Computed values

the Wannier-Mott model (on r2SCAN's masses and permittivity) run on AlBiO₆Sr₂ (#148) finished: exciton radius in the hydrogenic Wannier-Mott model = 5.6 angstrom, Wannier-Mott exciton binding energy = 0.275 eV
the Wannier-Mott model (on r2SCAN's masses and permittivity) run on ClFHg₂I₂ (#8) finished: exciton radius in the hydrogenic Wannier-Mott model = 5.7 angstrom, Wannier-Mott exciton binding energy = 0.304 eV
the Wannier-Mott model (on r2SCAN's masses and permittivity) run on AsCa₂HgP (#36) finished: exciton radius in the hydrogenic Wannier-Mott model = 50.8 angstrom, Wannier-Mott exciton binding energy = 0.014 eV
the Wannier-Mott model (on r2SCAN's masses and permittivity) run on CuGa₂LiTe₄ (#82) finished: exciton radius in the hydrogenic Wannier-Mott model = 47.6 angstrom, Wannier-Mott exciton binding energy = 0.017 eV
the Wannier-Mott model (on r2SCAN's masses and permittivity) run on Ca5As3H (P63/mcm) finished: exciton radius in the hydrogenic Wannier-Mott model = 29.8 angstrom, Wannier-Mott exciton binding energy = 0.029 eV
the Wannier-Mott model (on r2SCAN's masses and permittivity) run on CdS₂Zn (#115) finished: exciton radius in the hydrogenic Wannier-Mott model = 24.3 angstrom, Wannier-Mott exciton binding energy = 0.054 eV
the Wannier-Mott model (on r2SCAN's masses and permittivity) run on HgLi₂SiTe₄ (#82) finished: exciton radius in the hydrogenic Wannier-Mott model = 10.6 angstrom, Wannier-Mott exciton binding energy = 0.098 eV
the Wannier-Mott model (on r2SCAN's masses and permittivity) run on Li₂S₃Si (#36) finished: exciton radius in the hydrogenic Wannier-Mott model = 4.5 angstrom, Wannier-Mott exciton binding energy = 0.391 eV
the Wannier-Mott model (on r2SCAN's masses and permittivity) run on Ca5P3H (P63/mcm) finished: exciton radius in the hydrogenic Wannier-Mott model = 24.7 angstrom, Wannier-Mott exciton binding energy = 0.037 eV
the Wannier-Mott model (on r2SCAN's masses and permittivity) run on rubidium auride (RbAu) (#19) finished: exciton radius in the hydrogenic Wannier-Mott model = 13.1 angstrom, Wannier-Mott exciton binding energy = 0.073 eV
the Wannier-Mott model (on r2SCAN's masses and permittivity) run on Al₃PS₃ (#8) finished: exciton radius in the hydrogenic Wannier-Mott model = 12.4 angstrom, Wannier-Mott exciton binding energy = 0.105 eV
the Wannier-Mott model (on r2SCAN's masses and permittivity) run on MgSnSe2 (R-3m) finished: exciton radius in the hydrogenic Wannier-Mott model = 53.3 angstrom, Wannier-Mott exciton binding energy = 0.013 eV
the Wannier-Mott model (on r2SCAN's masses and permittivity) run on barium hydride chloride (BaHCl) (#129) finished: exciton radius in the hydrogenic Wannier-Mott model = 4.7 angstrom, Wannier-Mott exciton binding energy = 0.444 eV
the Wannier-Mott model (on r2SCAN's masses and permittivity) run on CsCl-type thallous chloride finished: exciton radius in the hydrogenic Wannier-Mott model = 17.8 angstrom, Wannier-Mott exciton binding energy = 0.079 eV
the Wannier-Mott model (on r2SCAN's masses and permittivity) run on ZnGeN2 (C222) finished: exciton radius in the hydrogenic Wannier-Mott model = 22.8 angstrom, Wannier-Mott exciton binding energy = 0.056 eV
the Wannier-Mott model (on r2SCAN's masses and permittivity) run on AlLi₂S₄Tl (#121) finished: exciton radius in the hydrogenic Wannier-Mott model = 12.7 angstrom, Wannier-Mott exciton binding energy = 0.111 eV